- SiO2/Si0.5Ge0.5(001) interface with the Si0.5Ge0.5 strained to Si, Si dangling bond (backed by two Si and one Ge, a model of the Pb1 centre) near the interface, 1.0 Å into the Si0.5Ge0.5 from interface 1, total charge 0, reaction: Si• + HF → Si-F + H: r2SCAN + harmonic transition-state theory (remark: one path at one site in one model; a route with other bond changes is lower; the released atom ends up bonded, not free; only H's modes are counted; no tunnelling; not checked against measurements) hydrogen-to-deuterium isotope effect on the forward reaction rate at 125 °C 5.9, hydrogen-to-deuterium isotope effect on the forward reaction rate at 400 °C 2.9, hydrogen-to-deuterium isotope effect on the backward reaction rate at 125 °C 2.9, hydrogen-to-deuterium isotope effect on the backward reaction rate at 400 °C 1.9
- an S vacancy near the interface of amorphous HfO2 on monolayer MoS2, 1.5 Å into the monolayer MoS2 from interface 2, total charge 0, reaction: the S vacancy + H2 → 2 H on its cations: r2SCAN+rVV10 + harmonic transition-state theory (remark: one path at one site in one model; a lower spin state wasn't relaxed; only H's modes are counted; no tunnelling; not checked against measurements) hydrogen-to-deuterium isotope effect on the forward reaction rate at 125 °C 1.8, hydrogen-to-deuterium isotope effect on the forward reaction rate at 400 °C 1.6, hydrogen-to-deuterium isotope effect on the backward reaction rate at 125 °C 1.1, hydrogen-to-deuterium isotope effect on the backward reaction rate at 400 °C 1.1
- dangling bond on Si bonded to two O and one Ge, near the interface between SiO2 and the underlying Ge(001), 1.1 Å into the amorphous SiO2 from interface 2, total charge 0, reaction: Si• + HCl → Si-Cl + H: r2SCAN + harmonic transition-state theory (remark: one path at one site in one model; only H's modes are counted, with one too many at the saddle; no tunnelling; not checked against measurements) hydrogen-to-deuterium isotope effect on the forward reaction rate at 125 °C 0.8, hydrogen-to-deuterium isotope effect on the forward reaction rate at 400 °C 0.9
- threefold-coordinated Ge with two Si and one Ge neighbours and an unpaired dangling bond, near SiO2 on relaxed Si0.25Ge0.75(001), 1.4 Å into the Si0.25Ge0.75 from interface 1, total charge 0, reaction: Ge-H → bare Ge + H in a nearby bond: r2SCAN + harmonic transition-state theory (remark: one path at one site in one model; more than one step, with one saddle converged; only H's modes are counted; no tunnelling; the same calculation in HSE06 missed its lab check) hydrogen-to-deuterium isotope effect on the forward reaction rate at 125 °C 2.0, hydrogen-to-deuterium isotope effect on the forward reaction rate at 400 °C 1.7, hydrogen-to-deuterium isotope effect on the backward reaction rate at 125 °C 1.7, hydrogen-to-deuterium isotope effect on the backward reaction rate at 400 °C 1.5